evGW@r²SCAN predicts that Ca₂Ga₂Se₅ (P3̄m1) has a calculated bandgap of 1.61 eV.

WC predicts that AgCuGa₂Te₃S (Cm) has a calculated bandgap of 0.00 eV.

LMBJ predicts that Zn₆S₅Se (C222) has a calculated bandgap of 3.56 eV.

HSE06 gives CaMgGa₂Al (F222) a calculated bandgap of 0.00 eV.

N12 predicts that Ti₂H (C2/m) has a calculated bandgap of 0.00 eV.

HSE06+D3(BJ) predicts that V₂CdCl₆ (C2/m) (remark: not the ground state) has a calculated bandgap of 3.37 eV.

GW (G0W0 from HSE06) predicts that NaAgF2 (P21/m) (+1% uniaxial strain along [100]) has a calculated bandgap of 4.03 eV.

r²SCAN+D3(BJ) predicts that Pt₅S₃Se₅Te₂ (P3m1) (-3% biaxial strain in the (0001) plane, other dimensions held) has a calculated bandgap of 0.00 eV.

HSE06 predicts that ordered chalcopyrite ZnSnP₂ (-1% biaxial strain in the (001) plane) has a calculated bandgap of 1.76 eV. Measurements on unstrained ZnSnP2 (I-42d) find a band gap of 1.66 eV (298 K, direct).

HSE06 predicts that A15 Ta has a calculated bandgap of 0.00 eV. As measured, Ta (phase not stated) has a band gap of 0 eV (a metal, no gap).

HISS predicts that TaCuGe (P6₃/mmc) has a calculated bandgap of 0.00 eV.

M05 predicts that ordered Cd₀.₄Zn₀.₆Te (I4̄m2) (+3.6% shear strain between [100] and [001]) has a calculated bandgap of 2.49 eV. Measurements on Cd0.4Zn0.6Te (alloy, zinc blende, F-43m) find an optical gap of 1.7 eV (film, direct; thermally evaporated, annealed at 400 C in Ar, UV-VIS-NIR spectroscopy).

HSE03 predicts that KNaS (P6₃/mmc) has a calculated bandgap of 3.07 eV.

GGA-PBEsol predicts that Ag₂HgSnS₃Se (Cm) has a calculated bandgap of 0.00 eV.

TASK gives LiNbIrIn (F4̄3m) a calculated bandgap of 0.85 eV.

DSH predicts that Sc₂CdSe₄ (Fd3̄m) has a calculated bandgap of 1.80 eV.